Calculated properties

reaction of [In(C6H5N3)(H2O)5]³⁺ with C6H5N3 in water to yield [In(C6H5N3)2(H2O)4]³⁺ and H2O, ligand, in any protonation state: benzotriazole | PBE0-D3(BJ)/SMD//B3LYP-D4 with 12 explicit outer waters (remark: the same calculation in ωB97M-V/SMD missed its lab check; the method's mean absolute error on like measurements is 3.3 log units) | log₁₀ K_bind (25 °C): 1.8
the aqueous equilibrium [Pb(NH3)2(H2O)3]²⁺ + NH3 ⇌ [Pb(NH3)3(H2O)2]²⁺ + H2O | r2SCAN-D4/SMD//B3LYP-D4 with 12 explicit outer waters (remark: the same calculation in ωB97M-V/SMD missed its lab check; the method's mean absolute error on like measurements is 2.9 log units) | log₁₀ K_bind (25 °C): 0.3
[Hg(H2O)6]²⁺ + C5H7O2⁻ = [Hg(C5H7O2)(H2O)3]⁺ + 3 H2O (aqueous), ligand, in any protonation state: acetylacetonate | DLPNO-CCSD(T)/CBS//B3LYP-D4 plus ωB97M-V/SMD solvation with no outer waters (remark: the same calculation in ωB97M-V/SMD missed its lab check; the method's mean absolute error on like measurements is 9.5 log units) | log₁₀ K_bind (25 °C): 26.8
the aqueous equilibrium [CoBr(H2O)5]⁺ + Br⁻ ⇌ [CoBr2(H2O)4] + H2O | LC-ωPBE-D3(BJ)/SMD//B3LYP-D4 with no outer waters (remark: the same calculation in ωB97M-V/SMD missed its lab check; the method's mean absolute error on like measurements is 10.4 log units) | log₁₀ K_bind (25 °C): 5.0
aqueous equilibrium [Bi(SO4)(H2O)6]⁺ + SO4²⁻ ⇌ [Bi(SO4)2(H2O)6]⁻, ligand, in any protonation state: sulfate | r2SCAN-D4/SMD//B3LYP-D4 with no outer waters (remark: the same calculation in ωB97M-V/SMD missed its lab check; the method's mean absolute error on like measurements is 10.1 log units) | log₁₀ K_bind (25 °C): 11.3
aqueous complexation reaction [Ga(H2O)6]³⁺ + C5H8NO2⁻ = [Ga(C5H8NO2)(H2O)4]²⁺ + 2 H2O, ligand, in any protonation state: L-prolinate | LC-ωPBE-D3(BJ)/SMD//B3LYP-D4 with no outer waters (remark: the same calculation in ωB97M-V/SMD missed its lab check; the method's mean absolute error on like measurements is 10.4 log units) | log₁₀ K_bind (25 °C): 23.4
[V(H2O)6]³⁺(aq) + C6H5O7³⁻(aq) ⇌ [V(C6H5O7)(H2O)3](aq) + 3 H2O, ligand, in any protonation state: citrate | ωB97M-V/SMD//B3LYP-D4 with 12 explicit outer waters (remark: this method missed its lab check; the method's mean absolute error on like measurements is 2.5 log units) | log₁₀ K_bind (25 °C): 14.0 | Δ_rG° at 25 °C: -79.7 kJ mol⁻¹